Computed values

According to DFT-LDA, In₄Te₃N in Pm3̄m (remark: doubtful: it includes the strain energy of another functional's geometry) has an excess enthalpy over a mechanical mixture of Fm3̄m InTe and Fm3̄m InN of 498.1 meV/atom.

At the DFT-LDA level, In2TeN in P4/mmm (remark: doubtful: it includes the strain energy of another functional's geometry) shows an excess enthalpy over a mechanical mixture of Fm3̄m InTe and Fm3̄m InN of 807.4 meV/atom.